Calculated properties

1. hexagonal Pt₃N [P6₃22]: AM05 electronic DOS in a window of about ±0.2 eV centered on the Fermi energy 0.414 states/eV per atom
2. tetragonal TaVSe₅ [I4mm], at 4 GPa: vdW-DF-cx electronic DOS in a window of about ±0.2 eV centered on the Fermi energy 0.619 states/eV per atom
3. monoclinic Ag₃Cu₃Sn₂ [Pm]: PBE+D3(BJ) electronic DOS in a window of about ±0.2 eV centered on the Fermi energy 0.251 states/eV per atom
4. orthorhombic HfTaTiN₃ [Imm2]: PBE electronic DOS in a window of about ±0.2 eV centered on the Fermi energy 0.372 states/eV per atom